Calculated properties

- Y4GaN3 (yttrium gallium nitride) (space group P63/mmc), (21-30) surface: r²SCAN work function 2.4 eV